Calculated properties

| Compound | Case | Method | Remark | Contrib. of named motion to band [%] |
|---|---|---|---|---|
| OH-terminated monoclinic HfO2(001) (7.6 bridging OH nm⁻²) | band of the bend of OH bonded to two Hf (mixed with the skeletal bend at OH bonded to two Hf; antisymmetric Hf-O stretch of OH bonded to two Hf; the 5th highest in wavenumber of 5 such; one mode per cell) at the reacting site after the step O-H* + HfCl4 → O-HfCl3* + HCl, slab model with a cell area of 1.1 nm² | r2SCAN+rVV10 | the product may have lower forms; less sure, as it couples to atoms that were held | 24 |
| OH-terminated α-cristobalite SiO2(101) with 4.9 single Si-OH groups per nm² | band of the bend of OH bonded to Si (mixed with the Si-O stretch of OH bonded to Si; the lower in wavenumber of 2 such; one mode per cell) at the reacting site before the step O-H* + Mo(NtBu)2(NMe2)2 → O-Mo(NtBu)2(NMe2)* + HNMe2, slab model with a cell area of 1.6 nm² | r2SCAN+rVV10 | - | 49 |
| β-Si3N4(0001) (NH2: 6.0 nm⁻², NH: 6.0 nm⁻²) | band of the antisymmetric Mo-F stretch of F bonded to Mo (mixed with the torsion of NH2 bonded to Si; the lower in wavenumber of 2 such; one mode per cell) at the reacting site after the step N-MoF5* + NH3 → N-MoF4(NH2)* + HF (earlier: MoF6 binds at N-H and loses F as HF; one surface proton had also moved), slab model with a cell area of 1.5 nm² | r2SCAN+rVV10 | the product may have lower forms; less sure, as it couples to atoms that were held | 51 |
| H-covered Si(001)-2×1 | band of the twist of BH2 bonded to Ge and Si (mixed with the Ge-B stretch of BH2 bonded to Ge and Si; the lower in wavenumber of 2 such; one mode per cell) at the reacting site after the step BH3(g) + H* → BH2* + H2(g) (at a surface Ge atom next to Si), 2.4 nm² cell | r2SCAN+rVV10 | the product may have lower forms | 43 |
| hydroxylated α-Al2O3(0001), with 15.3 bridging OH per nm² | band of the bend of CH bonded to two C (mixed with the C-C stretch of CH bonded to two C; the highest in wavenumber of 7 such; one mode per cell) at the reacting site after the step O-H* + Hf(MeCp)2Me(OMe) → O-Hf(MeCp)2(OMe)* + CH4, 1.4 nm² cell | r2SCAN+rVV10 | the product may have lower forms | 45 |